DFT results

[RPBE] H diffusion along the Σ13 (510)[001] symmetric tilt grain boundary in bcc Mo (remark: the same calculation in r2SCAN missed its lab check): energy of the substitutional H above the most stable state of H there = 1.22 eV, energy of the interstitial H above the most stable state of H there = 0.00 eV
[RPBE+D4] H diffusion along the coincidence interface of Rh(111) with two sheets of graphene, matched at 13:16 surface cells, rotated by 13.9°, graphene strained by -1.6% and -1.6% (remark: the same calculation in r2SCAN missed its lab check; an idealized interface; its electronic state is unsure; its dispersion energy is unsure): energy of the substitutional H above the most stable state of H there = 1.64 eV, energy of the interstitial H above the most stable state of H there = 0.00 eV